Computed values

1. Ba2SrCu2HgO6 (P4/mmm): r²SCAN m*_DOS (electrons) 2.0 m₀, N_c at 300 K 7.3e+19 per cm³, energy difference from the first conduction band to the next with the same spin 0.00 eV, hole mass 0.49 m₀, DOS effective mass m*_DOS (holes) 2.7 m₀, valence band effective density of states N_v at 300 K 1.1e+20 per cm³
2. Sr2Cu2Si (C2/c): r²SCAN V/N 22.8 A^3/atom
3. Nb2Pd8Pt (C2/m): r²SCAN real part of the dielectric function at 633 nm 3.5, ε_2 at 633 nm 35
4. Cm(H2PO2)3·H2O (P-1): r²SCAN+rVV10 V/N 10.9 A^3/atom
5. monoclinic rubidium molybdate: r²SCAN elastic modulus c46 1.2 GPa
6. Ta2VPt (Ama2): r²SCAN average spin moment per V atom including induced moments 0.99 Bohr magnetons
7. LaYGa4 (P6/mmm): r²SCAN V/N 22.3 A^3/atom
8. Cs2AgZn(SCN)5 (Pmn2_1): r²SCAN V_zz at the Cs nucleus -6.82 ×10²¹ V/m², Cs quadrupolar asymmetry parameter η_Q 0.71, Cs NQCC (absolute value) 0.566 MHz, maximum cesium nuclear quadrupole resonance (NQR) frequency 0.115 MHz, V_zz at the Ag nucleus -3.77 ×10²¹ V/m², Ag quadrupolar asymmetry parameter η_Q 0.70
9. SrAg (Pnma): r²SCAN formation energy from the elements -0.29 eV per atom
10. FrMnMo2O8 (C2/m): r²SCAN+U calculated energy band gap 1.74 eV
11. Mg2RhGa8 (P4/mmm): r²SCAN formation energy from the elements -0.18 eV per atom
12. Cs3LaI6 (P4_2/m): r²SCAN+rVV10 shifted to the HSE06 gap photon energy at which the direct absorption coefficient reaches 1 μm⁻¹ 4.30 eV, calculated excess of the optical onset over the energy gap 0.06 eV, photon energy at which the direct absorption coefficient reaches 10 μm⁻¹ 4.36 eV, linear absorption coefficient (direct transitions, 589 nm) 0.00 per μm, ideal solar cell efficiency for a 0.5 μm thick absorber with direct absorption only 0.0 %
13. YAlSi (P-6m2): r²SCAN ε″ (interband, 3 eV) 12, ε″ (interband, 5 eV) 9.2
14. Rh5CuZn4 (P4/mmm): r²SCAN + SOC magnetocrystalline anisotropy energy per unit volume 0.36 MJ/m³, magnetocrystalline anisotropy energy 0.15 meV per magnetic atom, spin magnetisation 0.08 T
15. Au3InSb (Cmcm): r²SCAN Sb NQCC (absolute value) 165 MHz, maximum antimony nuclear quadrupole resonance (NQR) frequency 44.9 MHz
16. BaCuO2Cl (Cmcm): r²SCAN minimum copper–oxygen bond distance d_min 1.82 angstrom, minimum barium–oxygen bond distance d_min 2.73 angstrom, minimum barium–chlorine bond distance d_min 3.18 angstrom
17. BaIrZnIn2 (P4/mmm): r²SCAN average Bader charge of Ba 1.12 e, average Bader charge of Ir -1.39 e, average Bader charge of Zn 0.10 e, average Bader charge of In 0.09 e
18. Ce4S3Cl (Cmmm): r²SCAN saturation magnetisation μ_0M_s 0.28 T, DOS spin polarization at E_F 27 %
19. AgMnIO6 (P312): r²SCAN ab-plane hole mass 2.0 m₀, hole eff. mass (c direction) 0.97 m₀
20. Mo2Pd8Cu (C2/m): r²SCAN elastic modulus c44 113 GPa, elastic modulus c55 54.7 GPa, elastic modulus c66 106 GPa, elastic modulus c15 -14.9 GPa, elastic modulus c25 -2.5 GPa, elastic modulus c35 11.9 GPa
21. Cu2InGaSe4 (I-42m): HSE06 calculated E_g (direct) 0.83 eV, calculated E_gap with SO coupling 0.75 eV, calculated SOC-corrected minimum direct gap 0.75 eV
22. Y2RuSn2 (Ibam): r²SCAN reflectance dip wavelength 480 nm, reflectance R(λ_dip) 41 %
23. CsMnBi (P4/nmm): r²SCAN+rVV10 formation energy from the elements -0.40 eV per atom
24. Mg2InN (R-3m): r²SCAN real part of the dielectric function at 633 nm -7.0, ε_2 at 633 nm 4.0